- Au3GaTe2Se2 (Fmm2, no. 42), m/n superlattice, m = 1, n = 1: DFT-r2SCAN calculated Eg 0.00 eV
- HfZrCu2SnSiP2 (P-4m2, no. 115), m/n superlattice, m = 2, n = 2: PET-MAD-S 1.6 (machine-learned potential) polycrystalline shear modulus in the Voigt-Reuss-Hill approximation 73.48 GPa, isotropic Young's modulus in the Voigt–Reuss–Hill (VRH) scheme 185.0 GPa, C11 235.4 GPa, C12 94.04 GPa, C13 77.30 GPa, C33 191.1 GPa